Computed values

* monoclinic AsB3O6 (#5): r2SCAN meta-GGA harmonic mean of the directional hole effective masses 3.321 m_0
* rhombohedral BaSc2SnO6 (#155): GGA-PBE (remark: doubtful) harmonic mean of the directional hole effective masses 1.867 m_0
* Al2InN3 (P-3m1): GGA-PBE (remark: doubtful) harmonic mean of the directional hole effective masses 0.792 m_0
* tetragonal Sr3HfTi2O9 (#123): r2SCAN meta-GGA harmonic mean of the directional hole effective masses 1.417 m_0